Computed values

bare Ir(111), ordered monolayer of the carboxylic acid C12H24O3 (R-COOH → RCOO* + ½ H2, R = 11-hydroxyundecyl), 4.49 molecules per nm², 2 per cell
functional: optB88-vdW on rev-vdW-DF2 geometries
remark: not checked against measurements; a thicker slab probably binds a little more strongly
reaction energy per molecule (from the uncoated surface and the gas, negative if favourable): -2.15 eV

bare monoclinic HfO2(001), ordered monolayer of the sulfonic acid C10H5F17O3S (R-SO3H → RSO3* + H*, R = 1H,1H,2H,2H-perfluorodecyl, H* on a surface anion), 3.79 molecules per nm², 1 per cell
functional: r2SCAN+rVV10 on rev-vdW-DF2 geometries
remark: not checked against measurements; the surface may rebuild to a lower form
reaction energy per molecule (from the uncoated surface and the gas, negative if favourable): -4.10 eV

bare rutile TiO2(110), ordered monolayer of the thiol C11H22S (R-SH → RS* + H*, R = undec-10-enyl, H* on a surface anion), 2.61 molecules per nm², 1 per cell
functional: optB88-vdW on rev-vdW-DF2 geometries
remark: not checked against measurements; sensitive to the slab's thickness; protons moved, so the layer isn't quite the equation's product
reaction energy per molecule (from the uncoated surface and the gas, negative if favourable): -2.19 eV

pristine (111) facet of Al, ordered monolayer of the carboxylic acid C12H24O3 (R-COOH → RCOO* + ½ H2, R = 11-hydroxyundecyl), grafting density 4.84 molecules/nm², 1 per simulation cell
functional: BEEF-vdW on rev-vdW-DF2 geometries
remark: not checked against measurements; a thicker slab binds a little more weakly
reaction energy per molecule (from the uncoated surface and the gas, negative if favourable): -2.33 eV

bare tetragonal SrTiO3(001), TiO2-ended, ordered monolayer of the alcohol C10H5F17O (R-OH → RO* + H*, R = 1H,1H,2H,2H-perfluorodecyl, H* on a surface anion), grafting density 3.3 molecules/nm², 1 per simulation cell
functional: BEEF-vdW on rev-vdW-DF2 geometries
remark: not checked against measurements
reaction energy per molecule (from the uncoated surface and the gas, negative if favourable): -1.91 eV

bare monoclinic WO3(001), ordered monolayer of the thiol C7H8S (R-SH → RS* + H*, R = benzyl, H* on a surface anion), 1.84 molecules per nm², 1 per cell
functional: optB88-vdW on rev-vdW-DF2 geometries
remark: not checked against measurements; protons moved, so the layer isn't quite the equation's product
reaction energy per molecule (from the uncoated surface and the gas, negative if favourable): -1.43 eV

pristine AlN(10-10), ordered monolayer of C6H6O (R-OH → RO* + H*, R = phenyl, H* on a surface anion), grafting density 4.32 molecules/nm², 2 per simulation cell
functional: BEEF-vdW on rev-vdW-DF2 geometries
remark: not checked against measurements
reaction energy per molecule (from the uncoated surface and the gas, negative if favourable): -3.14 eV

pristine (111) facet of Ni, ordered monolayer of the amine C4H11N (R-NH2 → RNH2*, R = butyl), grafting density 4.81 molecules/nm², 1 per simulation cell
functional: r2SCAN+rVV10 on rev-vdW-DF2 geometries
remark: not checked against measurements
reaction energy per molecule (from the uncoated surface and the gas, negative if favourable): -1.17 eV
work function of the uncoated surface: 5.02 eV

pristine (111) facet of Rh, ordered monolayer of the amine C4H11N (R-NH2 → RNH2*, R = butyl), grafting density 5.36 molecules/nm², 1 per simulation cell
functional: r2SCAN+rVV10 on rev-vdW-DF2 geometries
remark: not checked against measurements
reaction energy per molecule (from the uncoated surface and the gas, negative if favourable): -1.33 eV
work function of the uncoated surface: 5.25 eV

pristine (110) facet of Ta, ordered monolayer of the phosphonic acid C11H25O4P (R-PO(OH)2 → RPO3H* + ½ H2, R = 11-hydroxyundecyl), grafting density 5.21 molecules/nm², 2 per simulation cell
functional: BEEF-vdW on rev-vdW-DF2 geometries
remark: not checked against measurements
reaction energy per molecule (from the uncoated surface and the gas, negative if favourable): -3.05 eV
work function of the uncoated surface: 5.01 eV

pristine (0001) facet of Ru, ordered monolayer of the phosphonic acid C12H27O3P (R-PO(OH)2 → RPO3H* + ½ H2, R = dodecyl), grafting density 3.17 molecules/nm², 1 per simulation cell
functional: BEEF-vdW on rev-vdW-DF2 geometries
remark: not checked against measurements
reaction energy per molecule (from the uncoated surface and the gas, negative if favourable): -2.31 eV
work function of the uncoated surface: 5.23 eV

pristine RuAl(110), ordered monolayer of the carboxylic acid C13H23F3O2 (R-COOH → RCOO* + ½ H2, R = 12,12,12-trifluorododecyl), grafting density 3.99 molecules/nm², 1 per simulation cell
functional: rev-vdW-DF2
remark: not checked against measurements; r2SCAN+rVV10's magnetism here may be an artefact
reaction energy per molecule (from the uncoated surface and the gas, negative if favourable): -2.29 eV
reaction energy per area (from the uncoated surface and the gas, negative if favourable): -9.1 eV/nm²
work function of the uncoated surface: 4.97 eV